α-cristobalite SiO2(101) with 4.9 single silanols per nm², C atom (bonded to 3 H and C; 1.4 Å above the adsorbate-free surface's top heavy atom) of intact adsorbed AlEt2Cl, coverage 0.61 per nm² by r2SCAN+rVV10 -> carbon–hydrogen bond length 1.09 Å, internuclear distance of the carbon-carbon bond 1.54 Å